Calculated properties

Gd2OSe2 (Pnma)
functional: r²SCAN
elastic shear modulus: 31 GPa
Young's modulus: 82 GPa

tetragonal Ca3ScPd4 (P4/mmm)
functional: r²SCAN
elastic shear modulus: 26 GPa
Young's modulus: 70 GPa

Pd2HfIn (Fm-3m)
functional: r²SCAN
elastic shear modulus: 40 GPa
Young's modulus: 110 GPa

monoclinic Nb2PdTe6 (C2/m)
functional: r2SCAN+rVV10
elastic shear modulus: 17 GPa
Young's modulus: 43 GPa

cubic LiPdAl2 (Fm-3m)
functional: r²SCAN
elastic shear modulus: 63 GPa
Young's modulus: 160 GPa

rhombohedral Ba3Cr2O8 (R-3m)
functional: r²SCAN
elastic shear modulus: 35 GPa
Young's modulus: 91 GPa

orthorhombic Y2AuTe (Cmcm)
functional: r2SCAN+rVV10
elastic shear modulus: 34 GPa
Young's modulus: 89 GPa

MnCo5Ga6 (P4/mmm)
functional: r²SCAN
elastic shear modulus: 78 GPa
Young's modulus: 201 GPa

triclinic LiNi9O10 (P-1)
functional: r²SCAN
elastic shear modulus: 99 GPa
Young's modulus: 255 GPa

monoclinic YNbO4
functional: r²SCAN
elastic shear modulus: 63 GPa
Young's modulus: 166 GPa

Ti6C3O2 (C2/m)
functional: r²SCAN
elastic shear modulus: 137 GPa
Young's modulus: 337 GPa

hexagonal Sc2Cu5Al5 (P-6m2)
functional: r²SCAN
elastic shear modulus: 62 GPa
Young's modulus: 157 GPa

cubic BaB6 (Pm-3m)
functional: r2SCAN+rVV10
elastic shear modulus: 141 GPa
Young's modulus: 323 GPa
measured: Young's modulus = 385 GPa (298 K)

Mn3Cr2Ge3O12 (Ia-3d)
functional: r2SCAN+U
elastic shear modulus: 68 GPa
Young's modulus: 177 GPa

Cu2SnTe3 (Imm2)
functional: r²SCAN
elastic shear modulus: 23 GPa
Young's modulus: 60 GPa

Pb2(BO3)Br (P321)
functional: r²SCAN
elastic shear modulus: 15 GPa
Young's modulus: 39 GPa

CdSnSe (Cmme)
functional: r2SCAN+rVV10
elastic shear modulus: 14 GPa
Young's modulus: 38 GPa

monoclinic La5N4H (C2/m)
functional: r2SCAN+rVV10
elastic shear modulus: 57 GPa
Young's modulus: 144 GPa

triclinic Cs2Fe2ZrMo6O24 (P-1)
functional: r2SCAN+U
elastic shear modulus: 18 GPa
Young's modulus: 45 GPa

LaPtI (P213)
functional: r²SCAN
elastic shear modulus: 10 GPa
Young's modulus: 28 GPa

tetragonal YZrPd6 (P4/mmm)
functional: r²SCAN
elastic shear modulus: 75 GPa
Young's modulus: 194 GPa

HfGaGe (Cmcm)
functional: r²SCAN
elastic shear modulus: 76 GPa
Young's modulus: 188 GPa

orthorhombic Y7In3N2 (Cmmm)
functional: r²SCAN
elastic shear modulus: 52 GPa
Young's modulus: 127 GPa

hexagonal SrCo2In9 (P6/mmm)
functional: GGA-PBEsol
elastic shear modulus: 32 GPa
Young's modulus: 82 GPa